Calculated properties

| formula | symmetry | case | functional | result | measured |
|---|---|---|---|---|---|
| AuGa | Pm-3m | - | r2SCAN meta-GGA | ΔEf 0.0 eV/atom | - |
| BaSr3FeO5 | Pmmm | - | r2SCAN+rVV10 | calculated bandgap 0.5 eV | - |
| La2Y2Sc2O9 | C2/m | - | GGA-PBE | theoretical density 5.42 g/cc; decomposition energy (negative if stable) 82 meV/atom; E_coh per atom 7.00 eV/atom | - |
| Li₂CoFe₄O₈ | P1, triclinic | - | r2SCAN+U | ΔEf -1.7 eV/atom | - |
| Mg₂NiNF₃ | P4/mmm, tetragonal | - | r2SCAN+rVV10 | theoretical density 4.07 g/cc; decomposition energy (negative if stable) 288 meV/atom; E_coh per atom 4.61 eV/atom | - |
| wolframite-type magnesium tungstate | P2/c, monoclinic | - | r2SCAN meta-GGA | theoretical density 6.89 g/cc; decomposition energy (negative if stable) -99 meV/atom; E_coh per atom 6.16 eV/atom | density 6.89 g/cm³ |
| TiNbCN | R3m | - | r2SCAN meta-GGA | net spin moment 0.0 μB/atom | - |
| CsMn4PSe3 | Amm2 | - | r2SCAN+rVV10 | theoretical density 4.02 g/cc; decomposition energy (negative if stable) 72 meV/atom; E_coh per atom 3.83 eV/atom | - |
| TlLuSe₂ | R3̄m, rhombohedral | compare: mixture | LDA against the same mixture | E(compound) − E(competing-phase mixture) in DFT-LDA -57 meV/atom | - |
| AlSiTe₃ | P3̄1m, trigonal | - | vdW-DF3-opt2 | ΔEf -0.3 eV/atom | - |
| Gd₂OsO₇ | P1̄, triclinic | - | r2SCAN meta-GGA | maximum magnetic moment on an individual atom 6.84 μ_B; magnetization 0.00 T; energy by which FM order is favored over the best competing order -2 meV per magnetic atom | - |
| Rh2PdSn | Fm-3m | - | r2SCAN meta-GGA | calculated bandgap 0.0 eV | - |